Crystal; System; Method; Remark; E(heaped or upright) − E(flat-lying) [eV]
a 5-atom Ni cluster on Ir(111); unreacted with the surface; RPBE; the same calculation in r2SCAN+rVV10 missed its lab check; 0.89
cluster of 6 Zn atoms on the bare MgO(100) surface; adsorption only, no surface reaction; rev-vdW-DF2; "the same calculation in r2SCAN+rVV10 missed its lab check; a larger cell may hold a lower, longer shape; the flat form isn't level"; -0.01